Crystal, Symmetry, Case, Functional, Remark, Result
a-InGaZnO4 (6.9 OH/nm²), -, "reaction [C4H9S]* + MoO2Cl2 → Cl* + [C4H9S]MoO2Cl at a full inhibitor layer of butanethiol (bound by BuSH + OH* → C4H9S* + H2O; 5.2 per nm²), A = 1.16 nm² per cell", r2SCAN+rVV10, not checked against measurements; one patch of a glass that a learned potential made; the slab has a lower form, reaction energy (from the separated reactants to the adsorbed products) -0.73 eV; reaction energy (from the separated reactants to the separated products) 0.15 eV
Rh, Fm-3m, "free-standing (110) nanofilm (thickness 0.67 nm), slab of 5 atomic layers, ordered F adlayer (9.8 atoms/nm²) on the top surface, 300 K, transport along [1-10]", DFT (r2SCAN), "not checked against measurements; magnetic here, unlike the bulk, perhaps spuriously; functionals differ widely on its moments", ballistic conductance per width 11.7 G₀/nm; ballistic conductance per cross-sectional area 1.35 ×10¹⁵ S/m²; ratio to the bulk's ballistic conductance per area 0.582; ratio to the bulk's conductivity (at the same constant relaxation time) 0.371; share of the ballistic conductance in the majority spin channel 57 %; ratio to the clean film's ballistic conductance (along the same crystal direction) 0.871
gaseous Au(C2H4)⁺, -, "singlet, cation of: (ethylene)gold", ωB97X-D3(BJ), -, zero-point energy 1.477 eV; lowest harmonic wavenumber 345 cm-1; highest harmonic wavenumber 3266 cm-1
Ge-site-doped SiGe (F-43m) with 2.2×10²⁰ B atoms per cm³ (0.926% of that sublattice), -, "ordered alloy, neutral dopants in a periodic supercell, undoped r2SCAN lattice parameters, without SOC", DFT (r2SCAN), not checked against measurements, Fermi level below the valence band edge 0.135 eV; Fermi level below the conduction band edge 0.902 eV
Al(111) (clean surface), -, "Cl atom (bonded to Al of the surface) of the adsorbed product of the step MoCl4* → MoCl3* + Cl* (earlier: MoCl5 dissociates at its bond to Cl), 0.91 nm⁻² coverage", PBEsol ΔSCF on r2SCAN+rVV10 geometries, "its lab check passed, but had no case like this; the product may have lower forms", "core-level Cl 2p3/2 binding energy (from the Fermi level, calibrated to one measured line) 198.54 eV"
isolated neutral F–Rb atom pair, -, "ΔE = E_pair − ΣE_atom, lowest electronic state identified", scalar-relativistic CCSD(T), not checked against measurements, interaction energy (0.15 Å apart) 11003.1 eV; interaction energy (0.2 Å apart) 6430.8 eV; interaction energy (0.25 Å apart) 4102.1 eV; interaction energy (0.3 Å apart) 2700.2 eV; interaction energy (0.35 Å apart) 1838.0 eV; interaction energy (0.4 Å apart) 1293.1 eV
zinc-blende GaAs, F-43m, interstitial Al, HSE06 + a hydrogenic model with r2SCAN's band mass, "a lower state may be missing; the guest may have taken a host atom's site; spin-orbit coupling matters here, and is left out; this method missed its lab check", transition level above valence band (+1/0) 1.36 eV; transition level below conduction band (+1/0) 0.00 eV
gas-phase ion-pair formation e⁻ + CrCp → Cr⁺ + Cp⁻ + e⁻, -, -, r2SCAN-D4//ωB97X-D3(BJ), not checked against measurements, thermochemical threshold energy at 0 K 7.90 eV
La on Al's site in a stack of amorphous Al2O3 between W(110) electrodes with 6.2 more O per nm², -, "2.9 Å from the electrode's outer plane at interface 1, at a site bonded to 4 O, 8.8×10¹³ per cm²", DFT-PBEsol, one site in one model; includes a wider rearrangement of the stack; not checked against measurements, formation energy at the electrode's Fermi level (against double hcp La and fcc Al) -0.09 eV
gas-phase reaction SiMe3(NSi2H6) → SiMe3 + NSi2H6, -, NSi2H6: disilylamido, ωB97M(2)//PBE0-D3(BJ), not checked against measurements, bond dissociation enthalpy at 298 K 493.8 kJ/mol
bare TiN(100) versus amorphous HfO2 with 6.7 OH per nm², -, "initial uptake of MoO2Cl2 after the inhibitor butylphosphonic acid (100 Pa; a full layer wherever it stays), precursor at 10 Pa", transition-state theory on optB88-vdW//r2SCAN+rVV10 (no better than guessing on published processes), "r2SCAN+rVV10 missed its lab check on sticking probabilities; first steps on ideal surfaces, not a film's selectivity; one patch of a glass that a learned potential made; the limits are for a further step that takes 1 s or no time; this approach missed its lab check on selectivity; uptake on HfO2 is rough; uptake on TiN(100) is rough", lower limit of log10 of the uptake rate on TiN(100) over that on HfO2 (250 °C) -35.0; lower limit of log10 of the uptake rate on TiN(100) over that on HfO2 (400 °C) -30.4; lower limit of log10 of the uptake rate on TiN(100) over that on HfO2 (550 °C) -27.6; upper limit of log10 of the uptake rate on TiN(100) over that on HfO2 (250 °C) -22.0; upper limit of log10 of the uptake rate on TiN(100) over that on HfO2 (400 °C) -17.3; upper limit of log10 of the uptake rate on TiN(100) over that on HfO2 (550 °C) -14.3
isolated neutral Cl–Cd atom pair, -, putative electronic ground state, scalar-relativistic r2SCAN, -, highest occupied orbital energy (0.25 Å apart) -8.14 eV; highest occupied orbital energy (0.3 Å apart) -7.13 eV; highest occupied orbital energy (0.35 Å apart) -5.35 eV; highest occupied orbital energy (0.4 Å apart) -3.51 eV; highest occupied orbital energy (0.5 Å apart) -2.06 eV; highest occupied orbital energy (0.6 Å apart) -2.02 eV
In2O3 in the amorphous phase, -, "O atom (bonded to 4 In; 2.82 Å from the defect) at an O vacancy (charge 0; the missing O was bonded to 4 In; nearest metals In at 1.6 Å, In at 2.1 Å, In at 2.1 Å and In at 2.7 Å)", HSE06 on r2SCAN geometries, such values missed their lab check; a learned potential made the glass; it may ionize in a larger cell, quadrupole coupling C_Q of ¹⁷O -2.54 MHz
La2Ni2In, Pbam, "r²SCAN geometry, c < a < b setting", PBEsol + Boltzmann transport with a constant relaxation time, the same calculation in r2SCAN missed its lab check on Hall coefficients for a constant mean free path; so anisotropic that a polycrystal's value can lie far from the mean, ordinary weak-field Hall coefficient at 295 K (negative if electron-like) (field along a) 0.680 ×10⁻¹⁰ m³/C; ordinary weak-field Hall coefficient at 295 K (negative if electron-like) (field along b) -1.50 ×10⁻¹⁰ m³/C; ordinary weak-field Hall coefficient at 295 K (negative if electron-like) (field along c) -12.7 ×10⁻¹⁰ m³/C; ordinary weak-field Hall coefficient at 295 K (negative if electron-like) (averaged over directions) -4.51 ×10⁻¹⁰ m³/C
oxidative attack of aqueous H2SO5 on the Si–C bond of the Si(OH)3-CH3 cluster used to model a low-κ organosilicate, -, "3 additional explicit water molecules, 1 M preassociated etchant, stepwise oxidation", ωB97M-V/SMD//B3LYP-D4, "this method missed its lab check; probably too high, as this functional overestimates saddles with a long O-O bond", "electronic energy of the second transition state relative to the separated reactants (C-O forms, Si-C breaks, O-O breaks and 2 H transfers) 96.9 kJ/mol"
bare Mo(110) slab, -, "reaction Hf(NMe2)4 → Hf(NMe2)3* + NMe2* (Hf(NMe2)4 = tetrakis(dimethylamido)hafnium) at a full inhibitor layer of trimethoxy(propyl)silane (bound by Si(nPr)(OMe)3 → SiC5H13O2* + CH2O* + ½ H2; 2.0 per nm²), cell footprint 1.54 nm², gas pressure set to 10 Pa", transition-state theory on optB88-vdW//r2SCAN+rVV10, "not checked against measurements; an unconfirmed saddle; the inhibitors move aside, over an unknown barrier; the product can fall back, so it assumes a further step that takes 1 s; with estimated vibrations", "log10 of the net rate per site in s⁻¹, ignoring competing reactions (150 °C) -15.0; log10 of the net rate per site in s⁻¹, ignoring competing reactions (250 °C) -15.4; log10 of the net rate per site in s⁻¹, ignoring competing reactions (350 °C) -16.0"